Simulation summary

HISS predicts that N_O in a-InGaZnO$_{4}$ (cooling rate 270 K/ps) (O site, original bond lengths Ga–O 1.83 Å, Zn–O 2.02 Å, In–O 2.14 and 2.21 Å) (remark: a learned potential made the glass; not checked against measurements, and a related check on crystals missed; one site in one model) has a transition level below conduction band (+1/-1) of 1.69 eV and a transition level above valence band (+1/-1) of 1.88 eV.
PBE0-D3(BJ) on r²SCAN+rVV10 geometries predicts that the reaction Si-O + HF → Si-F + H-O of one molecule with one Si-O bond in low-density non-crystalline SiO$_{2}$ (average of 3 typical bonds) (remark: the same calculation in r2SCAN+rVV10 missed its lab check on reaction energies; the glass is a bond-switching model; at some sites the attacked bond doesn't fully break) has a reaction energy (from the free gas and the empty glass, negative if favourable) of 0.48 eV.
r2SCAN predicts that an N atom (bonded to 1 Al at 1.99 Å and 5 Ta at 2.19 to 2.28 Å; in the electrode's outer plane) in a stack of TaN(001)/a-Al$_{2}$O$_{3}$/TaN(001) (+4.8 O/nm²) (remark: one small model of the interface; the stack has a lower, rebuilt form) has a Bader charge of N (ground state) of -1.91 e.
BEEF-vdW on rescaled rev-vdW-DF2 geometries predicts that Sc-terminated ScSi(010) with one Si atom 5.4 Å below the surface replaced by O (axes c < a < b, O relaxes off the site) (remark: the same calculation in rev-vdW-DF2 missed its lab check on pure metals) has a substitution energy (O taken from gaseous H2O minus H2, Si returned to solid Si) of 0.17 eV.
HSE06 predicts that interstitial Fe in 4H-SiC (P63mc) (net spin 3 μB at charge +1 and 2 μB at charge 0, in a metastable form at charge +1) (remark: such values missed their lab check) has an emission width at 0 K (electron capture at charge +1) of 0.38 eV and an emission width at 0 K (hole capture at charge 0) of 0.39 eV.
ωB97M-V/SMD//B3LYP-D4 gives aqueous peracetic acid oxidation of the Si-Ge bond in a Si(OSiH$_{3}$)$_{2}$(GeH$_{3}$)-GeH$_{3}$ cluster representing SiGe with a native oxide layer (3 more waters included explicitly, 1 mol dm⁻³ etchant, oxidation proceeds stepwise) (remark: this method missed its lab check; the change with temperature is unreliable; ωB97M-V's barriers for Ge and SiGe are far above those from measured etch rates) a Gibbs energy barrier at 80 °C (largest rise from the reactants or any minimum reached first) of 91.4 kJ/mol and a log10 of the Eyring rate per bond in s⁻¹ (80 °C, 1 mol/L of etchant) of -0.7.
RPBE//rev-vdW-DF2 gives NbH3Cp2 adsorbed on Si-terminated NbSi2(10-12) precovered with 4.9 I per nm² (slab area 2.05 × 10⁻¹⁴ cm² per cell) (remark: the same calculation in rev-vdW-DF2 missed its lab check on clean surfaces; the surface itself rearranges) an adsorption energy (negative if bound) of 0.47 eV and a change in adsorption energy from the clean surface (positive if weaker) of 0.62 eV.
r²SCAN+rVV10 gives the reaction C2H5O* + H2O → EtOH + OH* at a full inhibitor layer of ethanol (bound by EtOH → C2H5O* + ½ H2; 5.7 per nm²) on bare Ru(0001) (1.57 nm² cell) (remark: this method missed its lab check on layers' densities and losses) a reaction energy (from the separated reactants to the adsorbed products) of -0.52 eV, a reaction energy (from the separated reactants to the separated products) of 0.42 eV and a desorption energy of the gaseous product of 0.94 eV.
HSE06 gives B on Si's site next to In on Si's site in diamond cubic Si (Fd-3m) (net spin 1 μB at charge -1 and 0 μB at charge -2) (remark: the pair isn't bound at some charges) a mass-weighted displacement ΔQ between the charge states (-1/-2) of 1.40 amu^½ Å and a largest displacement of an atom between the charge states (-1/-2) of 0.09 Å.
r²SCAN+rVV10 gives a top Sn atom (originally bonded to 6 F) carrying 2 PMe3 on SnF$_{4}$(001) slab (periodic surface cell, 1.65 nm² in area) (remark: a state may be metastable) a Bader charge of the Sn atom of 2.21 e, a total Bader charge of the ligands of 1.00 e, an outward displacement of the Sn atom of 2.28 Å, a length of the Sn atom's shortest bond to the surface of 2.11 Å and a number of the Sn atom's remaining bonds to the surface of 2.
RPBE on rescaled PBEsol geometries gives adsorbed atomic O on the (111) surface of Rh (Fm-3m) (unreconstructed, with the A step (close-packed, with a square microfacet), on the vicinal (557) surface with terraces 13.1 Å wide, one O per 8.0 Å of step, with O at the step, in an hcp hollow, bonded to 2 Rh of the step's edge and 1 Rh of the terrace) (remark: not checked against measurements) an energy relative to its best terrace site of -0.12 eV.
HSE06 on r²SCAN geometries predicts that a Zn atom (bonded to 5 O; to 4 O without the defect; 2.46 Å from the defect) at interstitial H (charge +1; as a hydroxyl; nearest metals Zn at 2.4 Å, In at 2.4 Å, Zn at 2.5 Å, Zn at 2.7 Å and Zn at 2.7 Å) in amorphous In-Ga-Zn oxide (In:Ga:Zn = 1:3:2) (remark: such values missed their lab check; a learned potential made the glass) has a quadrupole coupling C_Q of ⁶⁷Zn of 28.1 MHz.
r²SCAN+rVV10 predicts that the reaction C6H11O* + H2 → C6H12O + H* at a full inhibitor layer of 3-hexyne (bound by hexyne + H* → C6H11*; 2.8 per nm²) on native copper oxide modeled as Cu$_{2}$O(100) with 5.6 bridging OH nm⁻² (1.43 nm² of surface per supercell) has a length of the new H-Cu bond in the product of 1.57 Å.
PBE0-D3(BJ)//ωB97X-D3(BJ) predicts that the gas-phase dissociation GaH3(NMe3) → GaH2(NMe3) + H (remark: not checked against measurements) has a bond dissociation energy at 0 K of 3.42 eV.
r²SCAN+rVV10 predicts that an unsupported (112) nanosheet comprising 8 cationic layers of t-ZrO$_{2}$ (P42/nmc) (1 adsorbed HCl per face per 37 Å² surface unit cell, indices based on a 3.6 × 3.6 × 5.2 Å unit cell) (remark: not checked against measurements; it may have no barrier to the lower form; sensitive to the arrangement of H; only metastable) has a mean cation Bader charge in cation layer 7 (counted from the face with the higher vacuum level) of 2.66 e and a mean cation Bader charge in cation layer 8 (counted from the face with the higher vacuum level) of 2.63 e.
r²SCAN+rVV10//rev-vdW-DF2 predicts that the formation of OH* and C* from COH* on the Si-terminated (021) facet of TiSi$_{2}$ in the C49 structure (axis convention a < c < b) (remark: the same calculation in rev-vdW-DF2 missed its lab check) has an activation barrier from the adsorbed reactant of 0.28 eV.
optB88-vdW//rev-vdW-DF2 predicts that the reaction Ni(Me-amd)* → Ni(CH3NC(CH3)NCH2)* + H* on Ni-terminated δ-Ni2Si(100) (axes b < a < c) (Me-amd: N,N'-dimethylacetamidinate) (remark: the same calculation in rev-vdW-DF2 missed its lab check; the barrier may be too low, as DFT didn't follow the whole path) has an activation barrier from the adsorbed reactant of 0.90 eV.
r²SCAN+rVV10 predicts that AlHMe2 adsorbed on TiN(111), with a full layer of NH in the places of the next N (coverage 1.08 per nm², intact) (remark: an idealized termination; at best metastable, as a reacted form is lower in r2SCAN+rVV10) has a deformation energy of the surface of 0.78 eV, a deformation energy of the adsorbate of 0.66 eV, an interaction energy of the deformed adsorbate and surface of -2.63 eV and a nonlocal dispersion term of the adsorption energy of -0.35 eV.
r2SCAN gives an O atom (bonded to 2 Zr at 2.00 to 2.20 Å and 1 W at 2.23 Å; 2.0 Å into the orthorhombic Hf0.5Zr0.5O2 from the electrode's outer plane that the polarization points towards) in a stack of orthorhombic Hf$_{0.5}$Zr$_{0.5}$O$_{2}$ film between (001)-oriented tungsten electrodes, with 6.0 extra oxygen atoms per square nanometer (remark: one small model of the interface; the stack has a lower, rebuilt form) a Bader charge of O (ground state) of -1.31 e and a gain of electrons on the atom with a core hole (in the bands within about 1 eV of the Fermi level) of -0.02.
transition-state theory on rev-vdW-DF2//r²SCAN+rVV10 gives the reaction [C5H7O2]* + Hf(OtBu)4 → OtBu* + [C5H7O2]Hf(OtBu)3* (Hf(OtBu)4 = tetrakis(tert-butoxo)hafnium) at a full inhibitor layer of acetylacetone (enol) (bound by Hacac + OH* → C5H7O2* + H2O; 3.3 per nm²), less one molecule per cell, on amorphous HfO$_{2}$ surface with an OH density of 6.7 nm⁻² (1.19 nm² surface unit cell, gas-phase pressure of 10 Pa) (remark: not checked against measurements; an unconfirmed saddle; crowded by its periodic images; one patch of a glass that a learned potential made; with estimated vibrations) a log10 of the rate constant of the reaction from the adsorbed state in s⁻¹ (250 °C) of -9.3.
r²SCAN with spin–orbit coupling + Boltzmann transport with a constant relaxation time predicts that Mo5Ge3C (P63/mcm) (r2SCAN structure) (remark: the same calculation in r2SCAN missed its lab check on Hall coefficients for a constant mean free path; so anisotropic that a polycrystal's value can lie far from the mean) has an ordinary weak-field Hall coefficient at 295 K (negative if electron-like) (field along a) of 0.409 ×10⁻¹⁰ m³/C, an ordinary weak-field Hall coefficient at 295 K (negative if electron-like) (field along c) of -4.98 ×10⁻¹⁰ m³/C and an ordinary weak-field Hall coefficient at 295 K (negative if electron-like) (averaged over directions) of -1.39 ×10⁻¹⁰ m³/C.
rev-vdW-DF2//r²SCAN+rVV10 predicts that the reaction Ta(NMe2)5 → Ta(NMe2)4* + NMe2* (Ta(NMe2)5 = pentakis(dimethylamido)tantalum) at a full inhibitor layer of bis(dimethylamino)dimethylsilane (bound by SiMe2(NMe2)2 → SiC4H12N* + C2H6N*; 1.3 per nm²) on bare W(110) (1.48 nm² cell) (remark: not checked against measurements; a product has no bond to the surface, and might desorb; the inhibitors move aside, over an unknown barrier) has a reaction energy (from the separated reactants to the adsorbed products) of 0.63 eV.
HSE06 gives interstitial N in wurtzite ZnO (P63mc) (charge +2, spin 1/2, about Cs symmetry, nucleus: Zn with 4 O at 1.93 to 2.15 Å, 2.88 Å from the atom with the most spin, mean of 2 alike) (remark: this charge is never the stable one; the isotropic part lacks core polarization) a principal ⁶⁷Zn hyperfine value (smallest in size) of 5.31 MHz, a principal ⁶⁷Zn hyperfine value (middle in size) of 6.06 MHz and a principal ⁶⁷Zn hyperfine value (largest in size) of 8.68 MHz.
ωB97X-D3(BJ) predicts that gaseous ReO2F3⁺ (doublet, cation of: trifluorodioxorhenium) has a Hirshfeld charge on the Re atom of 1.19 e, a least positive Hirshfeld charge on one O atom of -0.06 e, a most positive Hirshfeld charge on one O atom of -0.01 e, a least positive Hirshfeld charge on one F atom of -0.05 e, a most positive Hirshfeld charge on one F atom of -0.04 e and a Hirshfeld spin population on the Re atom of -0.02.